MgGa2As2 (R-3m); r2SCAN; bulk modulus B_0 66 GPa
BiZr4Te3 (Pmmn); r2SCAN+rVV10; bulk modulus B_0 50 GPa
NbNi6Te2 (I4mm); r2SCAN; bulk modulus B_0 131 GPa
Ba2MnO3 (C2/c); r2SCAN; bulk modulus B_0 80 GPa
MoPd3 (R-3m); r2SCAN; bulk modulus B_0 207 GPa
Fe8Co2Ge (C2/m); r2SCAN; bulk modulus B_0 174 GPa
BiGa2P (P-4m2); r2SCAN+rVV10; bulk modulus B_0 61 GPa
Cu2HfS5Sr2 (C2/m); r2SCAN; bulk modulus B_0 63 GPa
La3Pd4 (R-3); r2SCAN+rVV10; bulk modulus B_0 81 GPa
Ba5O2P2 (Ima2); r2SCAN; bulk modulus B_0 43 GPa
AgMg7O16V8 (P-1); r2SCAN; bulk modulus B_0 178 GPa
B8Si2Y5 (P4/mbm); r2SCAN; bulk modulus B_0 129 GPa
MnNi4Ga3 (P4/mmm); r2SCAN; bulk modulus B_0 169 GPa
AlCuMg14O16 (Pmmm); r2SCAN; bulk modulus B_0 168 GPa
MoSeS (Pnma); r2SCAN+D4; bulk modulus B_0 49 GPa
Al4Nb2Sc (I4/mmm); r2SCAN; bulk modulus B_0 124 GPa
Al2La3Sn2 (Immm); PBEsol; bulk modulus B_0 62 GPa
BaMgSi (P4/nmm); r2SCAN; bulk modulus B_0 36 GPa
PrIrSb (Pnma); r2SCAN; bulk modulus B_0 123 GPa
GaLa18Mn8Sb36 (C2); r2SCAN; bulk modulus B_0 56 GPa
V5O12 (P21/c); r2SCAN+U; bulk modulus B_0 48 GPa
Cd3STe2 (Cc); r2SCAN+rVV10; bulk modulus B_0 48 GPa
Hf2N (Pnnm), no spin; r2SCAN+rVV10; bulk modulus B_0 204 GPa
O5SiV2 (P-1); r2SCAN; bulk modulus B_0 160 GPa